Calculated properties

compound; space group; system; theory; remark; result
amorphous Ga2O3; -; "O atom (bonded to 3 Ga; 2.88 Å from the defect) (the higher in coupling of 2 such) at an O vacancy holding one H (charge -1; as H on metal; the missing O was bonded to 3 Ga; nearest metals Ga at 1.6 Å, Ga at 1.9 Å, Ga at 2.1 Å, Ga at 3.2 Å and Ga at 3.4 Å)"; HSE06 on r²SCAN geometries; "such values missed their lab check; a learned potential made the glass; metals trap two of the electrons"; ¹⁷O quadrupole coupling C_Q (eQV_zz/h) 5.85 MHz
the reaction CH3OH* → CH3O* + H* on Mo(321) precovered with 10.8 F per nm²; -; 1.11 nm² cell; harmonic transition-state theory on RPBE//rev-vdW-DF2; the reactant is unbound in this method, so this means little; "log10 of the forward rate constant in s⁻¹ at 200 °C 7.1; log10 of the forward rate constant in s⁻¹ at 300 °C 8.3; log10 of the forward rate constant in s⁻¹ at 400 °C 9.1"
amorphous In-Ga-Zn oxide (In:Ga:Zn = 1:3:6); -; O atom (of those within 4 Å) whose 1s level changes most at an O vacancy (charge 0); r²SCAN with a full core hole; "such values missed their lab check; a learned potential made the glass; some sites may ionize in a larger cell; some sites include a lasting rearrangement of the glass"; "1σ spread in the O K-edge centroid shift across 33 sites 0.14 eV; site-averaged oxygen K-edge X-ray absorption centroid shift (3 sites bonded to 1 gallium and 2 zinc atoms, each referenced to the same atom without the defect) -0.08 eV; site-averaged oxygen K-edge X-ray absorption centroid shift (9 sites bonded to 1 gallium and 3 zinc atoms, each referenced to the same atom without the defect) -0.01 eV; ΔE_centroid(O K-edge), defect minus pristine at the same atom, mean of 5 sites bonded to 1 In, 1 Ga and 2 Zn -0.15 eV; site-averaged oxygen K-edge X-ray absorption centroid shift (3 sites bonded to 1 indium and 3 zinc atoms, each referenced to the same atom without the defect) -0.08 eV"
atomic H adsorbed on Si-terminated CoSi2(111) precovered with 0.7 iPr-dad per nm²; -; 1.49 nm² cell, iPr-dad: 1,4-diisopropyl-1,4-diazabutadiene; RPBE//rev-vdW-DF2; the same calculation in rev-vdW-DF2 missed its lab check on clean surfaces; formation energy E_f with respect to gaseous H2 -0.23 eV
Sb2Te3 (antimony telluride); -; primary knock-on tellurium atom, tetradymite structure, recoiling atom with 3 Sb bonds, 140-atom supercell, 0 K, at the r2SCAN+rVV10 lattice, PKA moving along [0.93 -1 0.07 -0.01], 36° from the nearest bond, trajectory line 1.8 Å from the Sb atom 2.4 Å ahead; r²SCAN molecular dynamics; not checked against measurements; "threshold displacement energy for any permanent damage 7.93 eV; displacement threshold energy E_d for creating a Frenkel pair of any atom 7.93 eV"
In-Zn-O in the amorphous phase (In:Zn at. ratio 1:5); -; "O atom (of a hydroxyl; neighbours Zn at 1.98 Å (which has 4 O), Zn at 2.01 Å (5 O), Zn at 2.14 Å (5 O); H at 0.968 Å; 0.97 Å from the defect) at interstitial H (charge -1; as a hydroxyl; nearest metals Zn at 2.2 Å, Zn at 2.3 Å, Zn at 2.4 Å, Zn at 2.4 Å and Zn at 2.5 Å)"; LAK ΔSCF on r²SCAN geometries; "a learned potential made the glass; metals trap two of the electrons, and in HSE06 such forms are almost never as stable as charge +1; includes a lasting rearrangement of the glass; without the cell's charged background, about 0.2 eV higher per unit of positive charge"; XPS chemical shift ΔE_b of the O 1s level relative to its mean in the defect-free film 1.11 eV
amorphous In-Ga oxide (In:Ga = 1:5); -; "O atom (bonded to 1 In and 2 Ga; 2.91 Å from the defect) (the higher in coupling of 2 such) at an O vacancy (charge +2; the missing O was bonded to 1 In and 2 Ga; nearest metals In at 1.9 Å, Ga at 2.0 Å, Ga at 2.6 Å, Ga at 2.7 Å and In at 3.3 Å)"; HSE06 on r²SCAN geometries; "such values missed their lab check; a learned potential made the glass; includes a lasting rearrangement of the glass"; ¹⁷O quadrupole coupling C_Q (eQV_zz/h) 5.37 MHz
amorphous In-Ga-Zn oxide (In:Ga:Zn = 3:1:1); -; "O atom (bonded to 2 In and 1 Ga; to 3 In and 1 Ga without the defect; 3.47 Å from the defect) at an O vacancy holding one H (charge +1; as H on metal; the missing O was bonded to 2 In and 2 Zn; nearest metals Zn at 1.5 Å, In at 2.2 Å, In at 2.3 Å, Zn at 2.3 Å and Zn at 3.4 Å)"; LAK on r²SCAN geometries; "such values missed their lab check; a learned potential made the glass"; ¹⁷O quadrupole coupling C_Q (eQV_zz/h) 4.15 MHz
an As vacancy near the interface of Al2O3 on As-terminated In0.5Ga0.5As(001); -; 6.8 Å into the In0.5Ga0.5As from interface 1, the upper As-terminated (001) face of In0.5Ga0.5As against Al2O3, at a site bonded to 2 Ga + 2 In, Fermi level at the VBM of In0.5Ga0.5As, against grey As; r2SCAN; "one site in one model; not checked against measurements"; "E^f (q = +3) 3.26 eV; E^f (q = +2) 3.04 eV; E^f (q = +1) 2.31 eV; E^f (q = 0) 2.80 eV; E^f (q = -1) 3.25 eV"
hexagonal Ru (ruthenium); P6_3/mmc, No. 194; titanium atoms randomly occupying ruthenium lattice sites, N_defects/N_sites = 12.0/100, static ions, directional average; r²SCAN + Kubo-Greenwood on PBEsol geometries; -; "residual (zero-temperature) resistivity 45.9 micro-ohm cm; ρ_res/c (c = defect concentration) 3.8 μΩ cm per % of sites"
amorphous indium gallium zinc oxide with an atomic ratio of In:Ga:Zn = 1:2:1; -; "Zn atom (bonded to 5 O; 3.37 Å from the defect) at interstitial H (charge -1; as H on metal; nearest metals Ga at 1.6 Å, Zn at 2.2 Å, Zn at 2.6 Å, Ga at 3.1 Å and Ga at 3.2 Å)"; LAK on r²SCAN geometries; "such values missed their lab check; a learned potential made the glass; usually not the lowest form at this charge; includes a lasting rearrangement of the glass"; ⁶⁷Zn quadrupolar coupling constant C_Q 24.4 MHz
bare Ir(111) surface; -; ordered monolayer of the carboxylic acid C8H8O2 (R-COOH → RCOO* + ½ H2, R = benzyl), grafting density 5.24 molecules/nm², 2 per simulation cell; BEEF-vdW on rev-vdW-DF2 geometries; "this kind of calculation missed its lab check; such changes were mostly too negative"; coating-induced work function change -1.94 eV
amorphous In-Zn oxide (In:Zn = 1:2); -; O atom (neighbours Zn at 1.91 Å (which has 4 O), Zn at 2.01 Å (5 O), Zn at 2.06 Å (4 O), In at 2.12 Å (6 O)), defect-free, quenched sample 7, 1 eV broadening, energy scale calibrated to ZnO's measured peak; LAK with a full core hole on r²SCAN geometries; "such values missed their lab check; a learned potential made the glass"; "O K-edge absorption onset at a cross section of 0.25 Mb 531.83 eV; absorption-weighted mean photon energy ⟨E⟩ at the O K edge from 528 to 548 eV 538.80 eV; energy of the 1st of 5 peaks in the oxygen K-edge X-ray absorption spectrum 533.5 eV; energy of the 2nd of 5 peaks in the O K-edge XANES 535.5 eV; O K-edge absorption peak energy (3rd of 5 peaks) 537.1 eV; X-ray absorption peak energy E_p (O K edge, 4th of 5 peaks) 543.4 eV"
m-hafnium oxide; -; Sn at the Hf position next to interstitial H, total magnetic moment 1 μB for q = 0 and 0 μB for q = -1, metastable configuration at q = 0; HISS; "one charge is never the lowest (negative U); it has rearranged away from the named sites; one vibration describes it poorly; such values missed their lab check"; "S (q = 0, from the q = -1 geometry) 53; effective mode energy in charge state 0, one-dimensional 0/-1 configuration coordinate 31 meV; S (q = -1, from the q = 0 geometry) 46; effective mode energy in charge state -1, one-dimensional 0/-1 configuration coordinate 41 meV; emission FWHM at 0 K for electron capture in charge state 0 0.58 eV"
Si–O bond-breaking reaction of the SiO2 model cluster Si(OH)F2-OSi(OH)3 with HO2⁻ (O–O bond retained) in water; -; 3 added explicit waters, c(etchant) = 1 mol/L, along the associative path; PBE0-D3(BJ)/SMD//B3LYP-D4; this method missed its lab check; "Gibbs free energy of activation ΔG‡ at 25 °C for the greatest climb from the reactants or any previously reached minimum (whether or not on the path) 77.3 kJ/mol; log10 of the reaction rate per bond in 1/s from the Eyring equation at 25 °C with 1 M etchant -0.8"
a-GeSe; -; one H2 molecule, at one cell's bottleneck, in a ring of 11 Ge and 5 Se atoms, centred 2.08 Å from the nearest atom of the undisturbed glass, closest contact H to Se 2.41 Å; r²SCAN on r²SCAN+rVV10 geometries; "not checked against measurements; a learned potential made the glass"; "permeation energy barrier ΔE_perm (top of the easiest pathway through the glass, with the free gas as zero) 0.83 eV; migration barrier from the lowest-energy site to the highest saddle point on the most favorable path through the glass 0.74 eV"
monoclinic zirconia; P2_1/c, No. 14; Os at the Zr position, charge -2, atom: O with 3 Zr at 2.07 to 2.13 Å, 2.9 Å from the defect; PBEsol ΔSCF on r²SCAN geometries; such values missed their lab check; "O 1s binding energy shift with respect to the corresponding site in the pristine bulk -0.92 eV; O 1s core-level binding energy shift relative to the average over O sites in the perfect crystal -0.70 eV"
2H-WSe2 (P63/mmc) with V on 4.17% of the W sites (6.7×10²⁰ cm⁻³); -; bulk layered crystal, periodic array of neutral dopants, at the undoped r2SCAN+rVV10 lattice, no spin-orbit coupling; r²SCAN on r²SCAN+rVV10 geometries; "the same calculation in HSE06 missed its lab check; the sampled k-points may miss some valleys"; "optical mass m_opt with the acceptors replaced by host atoms and jellium at the same hole count 0.860 m_e; unscreened Drude plasma frequency of the pure host with equivalent jellium-compensated hole doping 1.04 eV"
intermediate in the aqueous oxidation of the Si-H bond of Si(SiH3)2F-H (a cluster model of silicon) by H2O2 with HCl; -; "3 further explicit waters, etchant at 1 mol/L, its parts already together, multistep oxidation; at this point: adduct"; B3LYP-D4/C-PCM; -; "distance between the central Si and the leaving H 1.490 Å; new Si–O bond length 1.960 Å; bond angle between the newly attached and departing groups 80 °"
the gas-phase reaction MoO2(acac)2 + C6H5OH → MoO(OC6H5)(acac)2(OH); -; "second reactant: a molecular model of a phenolic hydroxyl; surface modeled: an oxidised carbon mask, or a resist; acac: acetylacetonate"; transition-state theory with Eckart tunneling on r²SCAN-D4//ωB97X-D3(BJ); not checked against measurements; "log10 of the bimolecular rate constant in cm³/(molecule·s) at 100 °C (high-pressure limit) -25.4; log10 of the bimolecular rate constant in cm³/(molecule·s) at 200 °C (high-pressure limit) -23.7; log10 of the bimolecular rate constant in cm³/(molecule·s) at 300 °C (high-pressure limit) -22.5; log10 of the bimolecular rate constant in cm³/(molecule·s) at 400 °C (high-pressure limit) -21.7"
gas-phase formation of SiBr3Cl and TiBrCl3 from SiBr4 and TiCl4 via ligand exchange; -; -; CCSD(T)//ωB97X-D3(BJ); not checked against measurements; enthalpy change of the reaction at 298 K -8.0 kJ/mol
amorphous In-Zn oxide (In:Zn = 2:1); -; Zn atom (bonded to 5 O at 1.96 to 2.19 Å), defect-free, quenched sample 4; r²SCAN with semicore states; "such values missed their lab check; a learned potential made the glass"; ⁶⁷Zn quadrupolar coupling constant C_Q -18.6 MHz
HfZrO4; Pc; F on O's site next to Sr on Hf's site, an ordered alloy, in its lowest form at each charge; DD-r²SCAN; "unreliable, as a carrier is only weakly bound; not checked against measurements"; "change in formation energy per unit tensile biaxial strain in the (001) plane for charge state -3 with the Fermi level at the valence band maximum -163 meV/%; strain derivative of the defect formation energy under uniaxial tension along [100], charge state -3, Fermi level at the VBM -3 meV/%"
adsorbate-free Si(100) with tilted dimers in a p(2×2) arrangement; -; "band of the symmetric N-C stretch of CH3 bonded to N (the lower in wavenumber of 2 such; one mode per cell) at the reacting site after the step HfCp(NMe2)3 → Hf(C5H5)(NMe2)2* + NMe2*, A_cell = 1.2 nm²"; r²SCAN+rVV10; the product may have lower forms; "harmonic vibrational frequency 914 1/cm; harmonic frequency ω of the deuterated analog (D for H) 809 1/cm"
Si nitride Si-N bond cleavage by HF2⁻ (Si(NH2)2(OH)-NHSiH3 cluster, aqueous phase); -; 6 added explicit waters, c(etchant) = 1 mol/L, along the associative path; LC-ωPBE-D3(BJ)/SMD//B3LYP-D4; "this method missed its lab check; the change with temperature is unreliable; probably overstates the barrier, as another protonated group would leave first; a lower path may exist; ωB97M-V's Si-N barriers are far below those from measured etch rates"; log10 of the reaction rate per bond in 1/s from the Eyring equation at 80 °C with 1 M etchant 3.5
wurtzite AlN; P63mc; Ca on Al's site next to Sc on Al's site, charge +1, spin 1, about Cs symmetry, nucleus: Al with 4 N at 1.85 to 1.94 Å, 1.94 Å from the atom with the most spin, mean of 2 alike; PBEsol on HSE06 geometries; the isotropic part lacks core polarization; "²⁷Al isotropic hyperfine coupling constant -7.99 MHz; ²⁷Al dipolar hyperfine coupling b (A_∥ = a_iso + 2b) 0.34 MHz"
trigonal Ta2N (ditantalum nitride); P-3m1, No. 164; free-standing (0001) nanofilm (thickness 3.92 nm), slab of 24 atomic layers cleaved to leave Ta 1.26 Å above the underlying N plane on each face; r2SCAN; -; electronic density of states at the Fermi energy, N(E_F) 0.415 states/(eV atom)
bismuth interstitial in amorphous Ni60Nb40; -; starting positions at the largest voids, after relaxation, mean over sites; RPBE on r²SCAN geometries; "not checked against measurements; a learned potential made the glass; some hops end in hardly any well"; insertion energy at the transition state of the easiest hop, with respect to bulk Bi 3.33 eV
Ti at the Σ3 (112)[1-10] symmetric tilt grain boundary (coherent twin) in bcc W; -; 1.36 solute atoms per nm²; RPBE; "the same calculation in r2SCAN missed its lab check; the solute's site lies off the boundary plane"; energy change on moving the solute from its most stable bulk W site to the most stable segregation site (negative if bound) 0.17 eV
zincblende gallium arsenide; F-43m, No. 216; Sn at the Ga position next to interstitial H, net charge 0 e; r2SCAN; -; mean Bader charge per atom for 3 As atoms lying 5.4 Å from the defect center -0.67 e
shorted metal-ferroelectric-metal structure of Pca2_1 Hf0.5Zr0.5O2(001) with O-terminated RuO2(100) as top and bottom electrodes; -; 8 cation planes thick, ordered alloy, rutile RuO2 strained to fit the film, abrupt single-domain model, polarization counted from cubic fluorite, with 1/2 N added for each outermost cation at its top interface; r²SCAN+rVV10; "not checked against measurements; sensitive to spin"; difference in electron barrier height averaged over both contacts (upward minus downward polarisation) 0.80 eV
zincblende aluminum arsenide; -; S_i migration, path: the lowest for long-range travel, charge 0; PBEsol; not checked against measurements; "ΔP_min, lowest principal value of the transition-state elastic dipole tensor less the orientational average of the ground-state one (P > 0 for expansion) -3.9 eV; intermediate principal component of the activation elastic dipole, saddle point minus orientation-averaged ground state (positive if it expands the crystal) 3.9 eV; largest principal value of the saddle-point elastic dipole tensor relative to the orientationally averaged ground-state dipole tensor (positive for lattice expansion) 4.1 eV"